DFT results

crystal & symmetry & system & theory & remark & largest long-lived d-shell local moment in the paramagnetic state [μ_B] & largest instantaneous d-shell magnetic moment [μ_B] \\
\hline
FePO₄ & P-1 & V_Fe⁰, 36-atom cell & PBEsol+DMFT & - & 4.703 & 4.730 \\
Ni₃Cu & P4/mmm & - & PBEsol+DMFT & - & 0.306 & 1.024 \\
CsVI3 & P63/mmc & (10-10) surface, 6.9 Å film & PBEsol+DMFT & not the ground state & 3.004 & 3.088 \\
FePt₂Au (1 1 0) surface & P4/mmm & 3.9 Å film & PBEsol+DMFT & - & 3.023 & 3.148 \\